Calculated properties

PBEsol ΔSCF on r2SCAN+rVV10 geometries run on α-cristobalite SiO2(101) with 4.9 single silanols per nm², C atom (in C6H19GaN3; bonded to 3 H and N; C-N 1.44 Å; one of 4 alike) of reacted Ga(NMe2)3 (turned into C6H19GaN3 (with H from the slab, on O)), coverage 0.61 per nm² (remark: its lab check passed, but had no case like this; other products may be lower) finished: binding energy Eb of the carbon 1s level with respect to the vacuum level of the surface without adsorbates (calibrated to one measured line) = 291.31 eV